Computed values

Mg₇Zn₁₆SnS₂₄ (111̄) (space group Pm, No. 6) by DFT-r2SCAN → surface formation energy 0.44 J/m^2
Ag₈Hg₄CoGe₃O₁₆ (201̄) (space group C2, No. 5) by DFT-r2SCAN (remark: perhaps lowered by a distortion) → surface formation energy 0.66 J/m^2